First-principles data

- triclinic RuLu2O6 [P-1]: DFT-HSE06 atomic volume 12.3 Å3/atom
- monoclinic CoNiSe4 [P21/c]: DFT-r2SCAN atomic volume 17.6 Å3/atom